G0W0@ωB97X-D3(BJ)//ωB97X-D3(BJ) run on gaseous Ni(PF3)2, name: bis(trifluorophosphine)nickel (remark: not checked against measurements) finished: binding energy of occupied level 1 (counted from the highest, with levels of like energy grouped) = 8.1 eV, binding energy of occupied level 2 (counted from the highest, with levels of like energy grouped) = 8.2 eV, binding energy of occupied level 3 (counted from the highest, with levels of like energy grouped) = 8.3 eV, binding energy of occupied level 4 (counted from the highest, with levels of like energy grouped) = 8.6 eV, binding energy of occupied level 5 (counted from the highest, with levels of like energy grouped) = 12.7 eV, binding energy of occupied level 6 (counted from the highest, with levels of like energy grouped) = 13.9 eV